First-principles data

Y3Au2In3 [P-62m, #189] / r²SCAN / plasma frequency: 4.10 eV / rms Fermi velocity: 5.89 ×10⁵ m/s / resistivity times mean free path: 17.7 ×10⁻¹⁶ Ω m² / lowest plasma frequency: 3.10 eV / highest plasma frequency: 5.60 eV / resistivity times mean free path along best axis: 10.1 ×10⁻¹⁶ Ω m²
Fr2NaLuBr6 [Fm-3m, #225] / r2SCAN+rVV10 / energy above hull: 0.0 meV/atom / density: 5.35 g/cm³ / formation energy with spin-orbit coupling: -2.060 eV/atom